Computed values

formula & system & theory & remark & harmonic frequency [cm^-1] \\
\hline
α-cristobalite SiO2(101) with 4.9 single silanols per nm² & band of the bend of OH bonded to Si (mixed with the Si-O stretch of O bonded to Hf and Si; the lower in wavenumber of 2 such; one mode per cell) at the reacting site after the step Hf-O-H* + SiH(NMe2)3 → Hf-O-SiH(NMe2)2* + HNMe2 (earlier: HfCl4 binds at O-H and loses Cl as HCl, then H2O replaces the grafted group's Cl with OH, releasing HCl (three times)), 1.6 nm² cell & rev-vdW-DF2 & such values missed their lab check in r2SCAN+rVV10; the product may have lower forms & 1017 \\